DFT results

Q: What does r2SCAN meta-GGA give for an In₂Ga₂N₃As(112̄0) slab (R3m) (film 3.5 angstroms in thickness)?
A: The calculated band gap is 1.95 eV.

Q: What does r2SCAN meta-GGA give for Pd₄Cu₃In₂ (C2/m)?
A: The atomic volume is 14.9 Å³ per atom.

Task: estimate the HSE06 hybrid DFT result for an AgCuSnTe₃(010) slab (P2₁/m) (film 4.3 angstroms in thickness).
Answer: calculated lowest direct band-gap energy E_dir 0.633 eV

Q: What does DFT (PBEsol) give for CaZnAsH (R-3m)?
A: The atomic volume is 17.3 Å³ per atom.

Task: estimate the B3LYP result for Cs₄Na₂Li₂TeSe₃ (Fmm2) (remark: doubtful: it includes the strain energy of another functional's geometry).
Answer: E_mix (ref. Cs₂NaLiTe₂ and Cs₂NaLiSe₂, both P4̄m2) 8.368 meV/atom

Q: What does r²SCAN-L give for a neutral Ge vacancy (V_Ge) (site 2 of 7) in SnGe₇Si₄ (Pm) (supercell size: 24 atoms, reference: pure elements) (remark: doubtful: it includes the strain energy of another functional's geometry)?
A: The E_f is 2.22 eV.

Task: estimate the HSE06 hybrid DFT result for the (100) surface of FeRh2Co (I-4m2) (7.3 Å film).
Answer: calculated band gap 0.00 eV

Task: estimate the HSE06 hybrid DFT result for BaMgGe (Pnma).
Answer: theoretical density 4.577 g/cm^3, mean NN distance 3.045 Å, a 8.222 Å, lattice constant b 4.806 Å, c lattice constant 8.605 Å and average distance between Mg and its 4 nearest neighbours 2.925 Å
In experiments on BaMgGe (anti-PbFCl type, P4/nmm), the density is 4.54 g/cm³ (directly measured density).